Simulation summary

## cubic K<sub>2</sub>NaYF<sub>6</sub>
r2SCAN results
average QTAIM charge of K: 0.91 e
average QTAIM charge of Na: 0.90 e
average QTAIM charge of Y: 2.34 e
average QTAIM charge of F: -0.84 e

## Sr2FeSnO6 [Fm-3m]
r²SCAN+U results
average QTAIM charge of Sr: 1.64 e
average QTAIM charge of Fe: 2.01 e
average QTAIM charge of Sn: 2.56 e
average QTAIM charge of O: -1.31 e

## Ba<sub>3</sub>YZr<sub>2</sub>O<sub>9</sub> [P-3m1, #164]
r2SCAN results
average QTAIM charge of Ba: 1.59 e
average QTAIM charge of Y: 2.20 e
average QTAIM charge of Zr: 2.64 e
average QTAIM charge of O: -1.36 e

## In3AlF6 [Immm]
r2SCAN results
average QTAIM charge of In: 0.92 e
average QTAIM charge of Al: 2.63 e
average QTAIM charge of F: -0.90 e

## Mg2InGa9 [P4/mmm]
r2SCAN results
average QTAIM charge of Mg: 1.57 e
average QTAIM charge of In: 0.22 e
average QTAIM charge of Ga: -0.37 e

## Ni<sub>5</sub>Rh<sub>6</sub>Ir [Cmmm, #65]
r2SCAN results
average QTAIM charge of Ni: 0.22 e
average QTAIM charge of Rh: -0.14 e
average QTAIM charge of Ir: -0.22 e

## Ag5OF4 [I4/m]
r2SCAN results
average QTAIM charge of Ag: 0.79 e
average QTAIM charge of O: -0.97 e
average QTAIM charge of F: -0.74 e

## Sr2PdAu3Sn4 [P-4m2]
r2SCAN results
average QTAIM charge of Sr: 1.45 e
average QTAIM charge of Pd: -0.72 e
average QTAIM charge of Au: -1.09 e
average QTAIM charge of Sn: 0.27 e

## Hf<sub>6</sub>Sn<sub>2</sub>B [P-62m, #189]
r2SCAN results
average QTAIM charge of Hf: 0.93 e
average QTAIM charge of Sn: -1.73 e
average QTAIM charge of B: -2.11 e

## Y<sub>6</sub>Pd<sub>2</sub>C [P2<sub>1</sub>/c, #14]
r2SCAN results
average QTAIM charge of Y: 1.39 e
average QTAIM charge of Pd: -2.74 e
average QTAIM charge of C: -2.40 e

## NiHfTe2 [Cmce]
r²SCAN+rVV10 results
average QTAIM charge of Ni: -0.36 e
average QTAIM charge of Hf: 1.62 e
average QTAIM charge of Te: -0.63 e

## K<sub>3</sub>YAc<sub>2</sub>S<sub>6</sub> [C2/m, #12]
r²SCAN+rVV10 results
average QTAIM charge of K: 0.81 e
average QTAIM charge of Y: 2.05 e
average QTAIM charge of Ac: 2.06 e
average QTAIM charge of S: -1.43 e

## LiCrP<sub>2</sub>Se<sub>6</sub> [C2, #5]
r²SCAN+rVV10 results
average QTAIM charge of Li: 0.89 e
average QTAIM charge of Cr: 1.24 e
average QTAIM charge of P: 0.40 e
average QTAIM charge of Se: -0.49 e

## Mg5Ir3 [Cmmm]
r2SCAN results
average QTAIM charge of Mg: 1.56 e
average QTAIM charge of Ir: -2.60 e

## La2NiIn [P4/mmm]
r2SCAN results
average QTAIM charge of La: 1.16 e
average QTAIM charge of Ni: -1.30 e
average QTAIM charge of In: -1.01 e

## CaZn<sub>3</sub>Sn<sub>4</sub>O<sub>12</sub> [Im-3, #204]
r2SCAN results
average QTAIM charge of Ca: 1.63 e
average QTAIM charge of Zn: 1.35 e
average QTAIM charge of Sn: 2.60 e
average QTAIM charge of O: -1.34 e